First-principles data

## monoclinic AuBiO₅S [#14]
r²SCAN+rVV10 results
atomic volume: 14.2 Å³/atom

## ScBe4C2N [R3m]
r²SCANh results
calculated energy gap: 1.31 eV

## monoclinic ErO₅SbZr [#14]
r²SCAN+rVV10 results
mass density: 7.14 g cm⁻³
decomposition energy ΔE_d (compound minus competing phases): 61 meV atom⁻¹

## BeAl2O4 [Fd-3m], compare: structure
RPBE against the same structure relaxed again results
RPBE energy above the lower-energy polymorph in the attempt's report: 53 meV atom⁻¹

## rhombohedral AsCuFeI [#166]
r²SCAN+rVV10 results
mass density: 5.87 g cm⁻³
decomposition energy ΔE_d (compound minus competing phases): 162 meV atom⁻¹
cohesive energy: 3.42 eV per atom

## Ti4MnC5 [I4/m]
r²SCAN results
mass density: 5.15 g cm⁻³
decomposition energy ΔE_d (compound minus competing phases): 76 meV atom⁻¹
cohesive energy: 6.72 eV per atom
Fermi-level density of states: 0.11 per eV per atom

## Cu2NiO3 [P-1]
r²SCAN+U+rVV10 results
highest magnetic moment on any atom: 1.66 μB
net magnetization: 0.00 T
FM stabilisation energy against the most favourable competing order: -75 meV per magnetic atom

## orthorhombic MgSc₄Si₂ [#63]
r²SCAN results
remark: the magnetic order is undecided
highest magnetic moment on any atom: 0.22 μB
net magnetization: 0.00 T
absolute value of the spin polarization at E_F: 0.00 %
FM stabilisation energy against the most favourable competing order: -1 meV per magnetic atom